Simulation summary

crystal, symmetry, case, functional, remark, result
Ta2WNbS3Te3Se2, P3m1, "SL with (m, n) = (1, 1)", PBE+rVV10L, -, density of states within about 0.4 eV of the Fermi energy 0.633 states/eV per atom
GaTe (gallium(II) telluride), -, "isolated sheet, bilayer, parallel stacking, Te over Ga", PBE+D3(BJ), -, interlayer binding energy of the bilayer 0.308 J m-2
CoIrPt, P3m1, -, PBEsol, not the ground state; doubtful: it includes the strain energy of another functional's geometry, formation energy 0.0 eV/atom
InGa2AlAs4, Pm, -, PBEsol, -, unit cell dimension a 7.066 Å; unit-cell edge length b 4.082 Å; length of lattice vector c 7.079 Å; density 5.009 g cm⁻³; mean nearest-neighbour (NN) spacing 2.474 Å; lattice angle β of the conventional cell 109.4 °
ordered MnAs0.5P0.5, Pmc21, "SL with (m, n) = (3, 3)", PBEsol, -, density 7.204 g cm⁻³; mean nearest-neighbour (NN) spacing 2.284 Å; unit cell dimension a 9.660 Å; unit-cell edge length b 5.889 Å; length of lattice vector c 5.246 Å; avg. distance from P to its 8 NNs 2.387 Å
AgAuYTlO4, P3m1, 1 + 1 superlattice, SevenNet-0 (machine-learned potential), -, cell volume per atom 17 A^3/atom
TiSiC2, P63mc, -, MACE-MPA-0+D3(BJ) (machine-learned potential), -, formation energy -0.1 eV/atom
GeC (germanium carbide), -, "isolated sheet, bilayer, 180° twist, C on top of C", HSE06, -, theoretical minimum direct band gap 2.576 eV